Computed values

crystal  system  method  remark  σm at 100 eV [Å²]  σm at 300 eV [Å²]  σm at 1000 eV [Å²]  σm at 3000 eV [Å²]
Cl–Cr pair (neutral atoms, isolated)  lowest electronic state found, classical scattering, repulsive part of the potential, vs. center-of-mass energy  scalar-relativistic ωB97M-V  not checked against measurements  3.15  1.86  0.921  0.421
As–Hg pair (neutral atoms, isolated)  lowest electronic state found, classical scattering, repulsive part of the potential, vs. center-of-mass energy  scalar-relativistic r2SCAN  not checked against measurements  4.89  3.21  1.83  1.01
Cu–Bi pair (neutral atoms, isolated)  lowest electronic state found, classical scattering, repulsive part of the potential, vs. center-of-mass energy  scalar-relativistic ωB97M-V  not checked against measurements  4.75  3.10  1.74  0.967
an isolated pair of neutral C and Ru atoms  lowest electronic state found, classical scattering by the repulsive part of the potential, by centre-of-mass energy  scalar-relativistic Hartree-Fock  not checked against measurements  2.34  1.44  0.688  0.303
Ge–Kr pair (neutral atoms, isolated)  lowest electronic state found, classical scattering, repulsive part of the potential, vs. center-of-mass energy  scalar-relativistic ωB97M-V  not checked against measurements  4.34  2.59  1.41  0.736
Nb–Re pair (neutral atoms, isolated)  lowest electronic state found, classical scattering, repulsive part of the potential, vs. center-of-mass energy  scalar-relativistic PBE0  not checked against measurements  4.65  3.20  1.91  1.07
Rb–Pt pair (neutral atoms, isolated)  lowest electronic state found, classical scattering, repulsive part of the potential, vs. center-of-mass energy  scalar-relativistic ωB97M-V  not checked against measurements  5.00  3.30  1.91  1.05
O–K pair (neutral atoms, isolated)  lowest electronic state found, classical scattering, repulsive part of the potential, vs. center-of-mass energy  scalar-relativistic CCSD(T)  not checked against measurements  2.08  1.22  0.547  0.216
Ga–Br pair (neutral atoms, isolated)  lowest electronic state found, classical scattering, repulsive part of the potential, vs. center-of-mass energy  scalar-relativistic CCSD(T)  not checked against measurements  3.93  2.44  1.37  0.710
Ni–Tc pair (neutral atoms, isolated)  lowest electronic state found, classical scattering, repulsive part of the potential, vs. center-of-mass energy  scalar-relativistic CCSD(T)  not checked against measurements; less sure, as one determinant describes the pair poorly  3.72  2.40  1.37  0.745
Rh–Au pair (neutral atoms, isolated)  lowest electronic state found, classical scattering, repulsive part of the potential, vs. center-of-mass energy  scalar-relativistic PBE0  not checked against measurements  5.31  3.49  2.05  1.17
C–Tc pair (neutral atoms, isolated)  lowest electronic state found, classical scattering, repulsive part of the potential, vs. center-of-mass energy  scalar-relativistic LDA  not checked against measurements  2.31  1.42  0.677  0.298